Calculated properties

HSE06 run on monoclinic MgPbSe5Sn3 (space group Cm), under uniaxial strain of +1% in the [001] direction finished: longest distance from Mg to its first shell of neighbours = 2.887 Å
HSE06 run on orthorhombic Mg4S7Sn3 (space group Imm2), P = 0.5 GPa finished: longest distance from Mg to its first shell of neighbours = 2.770 Å, change in volume = -0.817 %
PBEsol run on monoclinic CdMgO4Zn2 (space group Pm), (010)-plane biaxial strain: +2% finished: longest distance from Mg to its first shell of neighbours = 2.019 Å, strain normal to the (010) plane = -2.170 %
HSE06 run on Mg6Te5Se (space group C2/m), -1.2% uniaxial strain along [010] finished: longest distance from Mg to its first shell of neighbours = 3.049 Å, mean transverse strain = 0.277 %
HSE06 run on orthorhombic HgMgTe4Zn2 (space group Amm2), (010)-plane biaxial strain: -2% finished: longest distance from Mg to its first shell of neighbours = 2.772 Å, strain normal to the (010) plane = 1.668 %
r2SCAN run on orthorhombic Ir4LiMgSn4 (space group Pmm2), (001)-plane biaxial strain: +0.75% finished: longest distance from Mg to its first shell of neighbours = 3.249 Å, strain normal to the (001) plane = -0.890 %
HSE06 run on Mg14Si5O24 (space group Pbam) finished: longest distance from Mg to its first shell of neighbours = 2.221 Å
HSE06 run on triclinic Mg3Pb2S4Se2Zn (space group P1) finished: longest distance from Mg to its first shell of neighbours = 2.632 Å
HSE06 run on monoclinic AgAlMgSe3 (space group Cm), under uniaxial strain of -3% in the [010] direction finished: longest distance from Mg to its first shell of neighbours = 2.622 Å, mean transverse strain = 0.888 %
r2SCAN run on monoclinic CdMg2S4Zn (space group Cm), P = 3 GPa finished: longest distance from Mg to its first shell of neighbours = 2.417 Å, change in volume = -4.150 %
HSE06 run on orthorhombic MgSiSr (space group Pnma) finished: longest distance from Mg to its first shell of neighbours = 2.970 Å